The (001) surface of Tl4Ta2S11 (P-1) (ending in Tl over S, from the bulk band edges) was studied in HSE06 hybrid DFT, where its electron affinity (EA) equals 3.3 eV. Within r2SCAN meta-GGA, the triclinic B2 Cu1 O16 S4(110) surface (P-1, No. 2) (top layer O, then O, SO (out of SO2), O (out of SO2), O, B, S and 2 O, from the bulk band edges) is found to have an electron affinity (EA) of 7.6 eV.